the reaction HCOOH* → HCOO* + H* on Ru(10-15) precovered with 1.8 (Cp) per nm², 1.69 nm² cell by harmonic transition-state theory on optB88-vdW//rev-vdW-DF2 (remark: the same calculation in rev-vdW-DF2 missed its lab check on clean surfaces' barriers) => log10 of the forward rate constant in s⁻¹ (200 °C) 12.0, log10 of the forward rate constant in s⁻¹ (300 °C) 12.4, log10 of the forward rate constant in s⁻¹ (400 °C) 12.6, log10 of the backward rate constant in s⁻¹ (300 °C, per site at unit coverages) -1.7